| Compound | Case | Method | Remark | ⁷¹Ga NMR quadrupolar coupling parameter C_Q [MHz] | EFG asymmetry parameter η |
|---|---|---|---|---|---|
| amorphous form of InGaZnO4 | Ga atom (bonded to 4 O; 2.98 Å from the defect) at interstitial H (charge -1; as H on metal; nearest metals Zn at 1.6 Å, In at 2.0 Å, Zn at 2.5 Å, Zn at 2.5 Å and Ga at 3.0 Å) | DFT (r2SCAN) | such values missed their lab check; a learned potential made the glass; usually not the lowest form at this charge; the sign means little, as η is near 1 | 9.3 | 0.98 |